Relaxed structures from a DFT study of the gas-phase silylation Zr(N(CH3)2)4 + SiH4 → Zr(N(CH3)2)3(SiH3) + HN(CH3)2

They can include metastable forms and fragments. Learned potentials proposed many of the starting structures.

The products' complex (8 C, 28 H, 4 N, 1 Si and 1 Zr atoms, singlet), relaxed in ωB97X-D3(BJ):
42
pbc="F F F"
Zr -0.054 0.155 -0.215
C 0.261 -0.482 3.008
H 0.442 -1.508 2.653
H -0.032 -0.524 4.072
H 1.194 0.086 2.9
N -0.786 0.122 2.172
C -2.073 -0.561 2.36
H -2.4 -0.541 3.415
H -2.846 -0.087 1.74
H -1.964 -1.609 2.047
C -1.552 -2.281 -0.626
H -2.058 -2.928 0.118
H -2.2 -1.391 -0.766
H -1.543 -2.825 -1.591
N -0.227 -1.874 -0.211
C 0.725 -2.95 -0.1
H 1.716 -2.554 0.179
H 0.841 -3.501 -1.055
H 0.432 -3.691 0.672
C 0.009 -0.464 -3.34
H 0.902 -0.532 -3.994
H -0.836 -0.135 -3.979
H -0.213 -1.478 -2.976
N 0.234 0.435 -2.23
C 0.591 1.768 -2.679
H 0.764 2.435 -1.817
H -0.208 2.229 -3.292
H 1.519 1.76 -3.285
C 1.617 2.283 1.22
H 0.573 2.573 1.442
H 2.061 3.124 0.649
H 2.159 2.225 2.187
N 1.656 1.044 0.479
C 2.973 0.69 0.002
H 3.415 1.489 -0.628
H 2.922 -0.222 -0.616
H 3.682 0.491 0.832
Si -2.303 1.759 -0.297
H -0.908 1.095 2.439
H -3.584 1.042 -0.63
H -2.259 2.897 -1.273
H -2.644 2.433 1.013
